## TlCu2O2 [Imma]
r²SCAN+U results
energy above hull (E_hull): 0.0 meV/atom
density: 8.01 g/cm³
formation enthalpy with spin-orbit coupling: -0.694 eV atom⁻¹

## orthorhombic Mn6Ga5Al [No. 65]
r²SCAN results
net spin moment: 0.0 μB per atom

## Nb4NiBi2 [I4/mcm]
r²SCAN results
Bi 6p orbital occupancy per atom: 3.4
centre of gravity of the occupied Bi 6p states with respect to the Fermi energy: -3.32 eV

## rhombohedral Tl4Y3NpS8 [No. 166]
r²SCAN+rVV10 shifted to the HSE06 gap results
calculated onset–gap separation (E_onset − E_gap): 0.19 eV
energy at which direct absorption first reaches 10 per micrometre: 2.90 eV
direct absorption coefficient at 589 nm: 0.022 per μm
ideal solar conversion efficiency of a 0.5 micron thick PV cell without phonon-assisted absorption: 16.2 %

## Y10Ge3Se7 [C2/m]
r²SCAN results
bulk resistivity times mean free path along the axis where the product is largest: 25.1 ×10⁻¹⁶ Ω m²

## Fe2(SeO3)3·H2O [P21/c]
r²SCAN+U results
heat of formation: -1.2 eV atom⁻¹

## monoclinic K6AgBr5 [No. 12]
r²SCAN+rVV10 results
dNN(K–Br): 3.23 Å
dNN(K–Ag): 3.36 Å

## monoclinic ScZrC [No. 14]
r²SCAN results
bulk resistivity times mean free path along the axis where the product is largest: 44.1 ×10⁻¹⁶ Ω m²

## orthorhombic RaCaMgAs2 [No. 36]
r²SCAN + SOC results
VB spin splitting: 23 meV
VB spin-splitting coefficient α: 0.36 eV Å
conduction band spin-splitting energy: 0.00 meV

## trigonal Ti10Sb6P [No. 162]
r²SCAN results
lightness (L*): 74
a* (CIELAB colour): 1
color parameter b*: 6
CIE 1976 a,b chroma: 6

## hexagonal KZnSb [No. 187]
r²SCAN+rVV10 results
calculated direct-gap volume deformation potential aV: -3.30 eV
K: 26.2 GPa

## tetragonal NiRh5Pt4 [No. 123]
r²SCAN + SOC results
μ_orb of Ni (spins ∥ c): 0.058 μB
orbital contribution to the Ni magnetic moment with spins oriented along the a axis: 0.053 μB